We ran PBEsol on ScTi₂B₆ in #191 and found that its computed E_gap is 0.00 eV.
When Si2CSn in Ama2 is calculated with HSE06, the computed E_gap is 0.00 eV.
When Mg₂Hg₂ZnTe₅ in #160 is calculated with LDA, the computed E_gap is 0.00 eV.
When W₄Ru₅Ag in #12 is calculated with HISS, the computed E_gap is 0.00 eV.